According to DFT-r2SCAN, PdAg₅ (space group P2/m, #10) has a density of states within about 0.4 eV of the Fermi energy of 0.253 states/eV per atom.
According to PET-MAD-S 1.6 (machine-learned potential), Rb₂HfF₆ (space group Fm3̄m, #225) has an E_f of -3.68 eV/atom.
At the DD-PBE0+SOC level, GeO₂ (space group Ibam, #72) shows a calculated band gap Eg of 7.22 eV. In experiments on GeO2 (rutile, P42/mnm), the band gap is 4.68 eV.
At the DFT-HSE06 level, Na2LaBiS4 (space group P2/m) shows a calculated band gap Eg of 2.54 eV.
According to DFT-PBEsol, MgAg₂SnSe₄ (space group I4̄2m, #121) has a mean atomic volume of 26.8 Å^3/atom.
According to DFT-PBEsol, AgSc₂AsSe₂ (space group I4̄m2, #119) has a mean atomic volume of 26.8 Å^3/atom.
At the DFT-HSE06 level, W₂CrFe (space group Fm3̄m, #225) (with the lattice vectors of Ta₂CrFe) shows a calculated band gap Eg of 0.00 eV.
At the DFT-r2SCAN level, LiYSTe (space group P3m1, #156) shows a calculated band gap Eg of 2.15 eV.
At the DFT-HSE06 level, SrMgTi2O6 (space group Fm-3m) (remark: doubtful: it includes the strain energy of another functional's geometry) shows an excess enthalpy over a mechanical mixture of Pm3̄m SrTiO₃ and Pm3̄m MgTiO₃ of 9.134 meV atom⁻¹.
At the HSE06+D3(BJ) level, orthorhombic Bi₂Se₃ shows an E_f of -0.42 eV/atom. When Bi2Se3 (R-3m) is measured, the formation enthalpy is -33.45 kcal/mol (298 K, thermochemical measurement).
At the DFT-HSE06 level, FeSnSi (space group I4/mmm) (remark: doubtful) shows a VRH shear modulus G of 44.96 GPa, an isotropic Young's modulus in the Voigt–Reuss–Hill (VRH) scheme of 115.8 GPa, a max. Γ phonon freq. (computed cell) of 337.0 cm-1, an excess enthalpy over a mechanical mixture of P4/mmm FeSi₂ and P4/mmm FeSn₂ of 77.19 meV atom⁻¹, a Poisson's ratio from the Hill-averaged bulk and shear moduli of 0.288 and a polycrystalline longitudinal sound velocity of 4.782 km/s.
According to DFT-PBEsol, Li₅PSe (space group P4/mmm, #123) (with the lattice vectors of Li₅PS) has a low-frequency dielectric constant of 13.2.
At the WC level, Li₂MgCdBiSb (space group Pmm2, #25) (remark: doubtful: it includes the strain energy of another functional's geometry) shows an excess enthalpy over a mechanical mixture of P4̄m2 Li₂MgCdBi₂ and P4̄m2 Li₂MgCdSb₂ of 2.814 meV atom⁻¹.
According to PET-OMat-S (machine-learned potential), Mg₂Hg₄Se₅Te (space group P3m1, #156) has a min. optical phonon freq. at Γ (imag. as negative) of 16.27 cm-1.
At the WC level, Ti₂MoRu (space group Fm3̄m, #225) shows a min. optical phonon freq. at Γ (imag. as negative) of 178.2 cm-1.
According to PET-OMAD-S (machine-learned potential), RbKMgH₄ (space group I4mm, #107) (pressurized to 15 GPa) has a mean atomic volume of 11.5 Å^3/atom.
At the DFT-r2SCAN level, RbSbO₂ (space group C2/c, #15) shows a calculated band gap Eg of 2.52 eV.
At the MACE-MPA-0 (machine-learned potential) level, NaLiCdO₂ (space group C2/m, #12) (ε_biax = +1.5% in the (001) plane) (remark: without LO-TO splitting) shows an ω_max(Γ) of 514 cm-1.
At the DFT-r2SCAN level, Nb₂Ni (space group I4/mcm, #140) (under biaxial strain of +2.4% in the (100) plane, other dimensions fixed) shows a min. optical phonon freq. at Γ (imag. as negative) of 78.92 cm-1.
At the DFT-PBEsol level, AuBiS₂ (space group R3̄m, #166) (ε_biax = -1.5% in the (0001) plane) shows a min. optical phonon freq. at Γ (imag. as negative) of 42.95 cm-1, an average high-frequency dielectric constant of 10.11 and a mean long-wavelength refractive index of 3.180.
At the DFT-r2SCAN level, Sn₂SiC (space group P3m1, #156) ([0001] axis strained uniaxially by +2%) shows a density of states within about 0.2 eV of the Fermi energy of 0.173 states/eV per atom and an avg. Fermi velocity vF of 3.632 10⁵ m/s.
According to r²SCAN+SOC, V₂Ni₂PtPd (space group Pmm2, #25) (ε_biax = -1.5% in the (100) plane) has a mean atomic volume of 12.6 Å^3/atom.
At the MACE-MPA-0+D3(BJ) (machine-learned potential) level, Ba₃Lu₄O₉ (space group R32, #155) shows a single-crystal elastic constant C44 of 45.35 GPa, a Poisson's ratio from the Hill-averaged bulk and shear moduli of 0.285, a polycrystalline longitudinal sound velocity of 4.846 km/s, a speed of sound (shear waves, polycrystal) of 2.657 km/s and a θD from elastic constants of 349.5 K.
At the DFT-PBEsol level, MgPtCuPb (space group F-43m) (remark: without LO-TO splitting) shows an ω_max(Γ) of 221 cm-1.